{"compound": "gas-phase dissociation WF6(SMe2) → WF6 + Me2S", "method": "B2GP-PLYP-D3(BJ)//ωB97X-D3(BJ)", "remark": "not checked against measurements", "BDE(0 K) [eV]": 0.19}
{"compound": "the gas-phase dissociation MoSF → MoF + S", "method": "PBE0-D3(BJ)//ωB97X-D3(BJ)", "remark": "not checked against measurements", "BDE(0 K) [eV]": 4.49}
{"compound": "gas-phase dissociation SiBr(OMe)2 → Si(OMe)2 + Br", "method": "B2GP-PLYP-D3(BJ)//ωB97X-D3(BJ)", "remark": "not checked against measurements", "BDE(0 K) [eV]": 2.06}
{"compound": "Co(CO)2(NO)(N2)(g) dissociating to Co(CO)(NO)(N2)(g) and CO(g)", "method": "ωB97M-V//ωB97X-D3(BJ)", "remark": "not checked against measurements; spin-contaminated", "BDE(0 K) [eV]": 1.16}
{"compound": "gas-phase dissociation SnMe(OH)2 → SnMe(OH) + OH", "method": "CCSD(T)//ωB97X-D3(BJ)", "remark": "not checked against measurements", "BDE(0 K) [eV]": 2.41}
{"compound": "gas-phase dissociation Mo(EtCp)(CO)2(NO) → Mo(EtCp)(CO)(NO) + CO", "method": "r2SCAN-D4//ωB97X-D3(BJ)", "remark": "not checked against measurements", "BDE(0 K) [eV]": 2.41}
{"compound": "the gas-phase dissociation FeF2(CO) → FeF2 + CO", "method": "CCSD(T)//ωB97X-D3(BJ)", "remark": "not checked against measurements", "BDE(0 K) [eV]": 0.43}
{"compound": "the gas-phase dissociation InBr3(NCMe) → InBr2(NCMe) + Br", "system": "NCMe: acetonitrile", "method": "PBE0-D3(BJ)//ωB97X-D3(BJ)", "remark": "not checked against measurements", "BDE(0 K) [eV]": 3.38}
{"compound": "vapor-phase In(NCO) splitting into one indium atom and NCO", "method": "CCSD(T)//ωB97X-D3(BJ)", "remark": "not checked against measurements", "BDE(0 K) [eV]": 4.19}
{"compound": "gas-phase dissociation Al(OiPr)2 → Al(OiPr) + OiPr", "method": "B2GP-PLYP-D3(BJ)//ωB97X-D3(BJ)", "remark": "not checked against measurements", "BDE(0 K) [eV]": 2.86}
{"compound": "vapor-phase B(AsH3) splitting into one boron atom and AsH3", "method": "PBE0-D3(BJ)//ωB97X-D3(BJ)", "remark": "not checked against measurements", "BDE(0 K) [eV]": 0.47}
{"compound": "removal of one bromine atom from an isolated SiFClBr2 molecule to leave SiFClBr", "method": "CCSD(T)//ωB97X-D3(BJ)", "remark": "not checked against measurements", "BDE(0 K) [eV]": 3.98}
{"compound": "removal of one chlorine atom from an isolated BF2Cl molecule to leave BF2", "method": "CCSD(T)//ωB97X-D3(BJ)", "remark": "not checked against measurements", "BDE(0 K) [eV]": 5.21}
{"compound": "the gas-phase dissociation SiCl2(C2H4) → SiCl(C2H4) + Cl", "method": "r2SCAN-D4//ωB97X-D3(BJ)", "remark": "not checked against measurements", "BDE(0 K) [eV]": 4.53}
{"compound": "removal of one hydrogen atom from an isolated CH3CCl3 molecule to leave CCl3CH2", "system": "parent molecule: 1,1,1-trichloroethane", "method": "B2GP-PLYP-D3(BJ)//ωB97X-D3(BJ)", "remark": "not checked against measurements", "BDE(0 K) [eV]": 4.31}
{"compound": "the gas-phase dissociation Zn(SMe) → Zn + SMe", "method": "ωB97M-V//ωB97X-D3(BJ)", "remark": "not checked against measurements", "BDE(0 K) [eV]": 0.91}
{"compound": "removal of one chlorine atom from an isolated SbCl2 molecule to leave SbCl", "method": "CCSD(T)//ωB97X-D3(BJ)", "remark": "not checked against measurements", "BDE(0 K) [eV]": 3.14}
{"compound": "gas-phase dissociation InMe3(OH2) → InMe2(OH2) + CH3", "method": "PBE0-D3(BJ)//ωB97X-D3(BJ)", "remark": "not checked against measurements", "BDE(0 K) [eV]": 2.69}
{"compound": "the gas-phase dissociation InH(OMe)2 → InH(OMe) + OCH3", "method": "B2GP-PLYP-D3(BJ)//ωB97X-D3(BJ)", "remark": "not checked against measurements", "BDE(0 K) [eV]": 3.14}
{"compound": "the gas-phase dissociation Rh(C5Me5)(C2H4) → Rh(C2H4) + C5Me5", "method": "r2SCAN-D4//ωB97X-D3(BJ)", "remark": "not checked against measurements", "BDE(0 K) [eV]": 3.28}
{"compound": "removal of one chlorine atom from an isolated AsF2Cl molecule to leave AsF2", "method": "PBE0-D3(BJ)//ωB97X-D3(BJ)", "remark": "not checked against measurements", "BDE(0 K) [eV]": 3.47}
{"compound": "vapor-phase Mo(N2) splitting into one molybdenum atom and N2", "method": "B2GP-PLYP-D3(BJ)//ωB97X-D3(BJ)", "remark": "not checked against measurements", "BDE(0 K) [eV]": 0.02}
{"compound": "removal of one oxygen atom from an isolated BiOF molecule to leave BiF", "method": "r2SCAN-D4//ωB97X-D3(BJ)", "remark": "not checked against measurements", "BDE(0 K) [eV]": 3.67}
{"compound": "gas-phase dissociation HfCl3(OtBu) → HfCl2(OtBu) + Cl", "method": "ωB97M-V//ωB97X-D3(BJ)", "remark": "not checked against measurements", "BDE(0 K) [eV]": 5.33}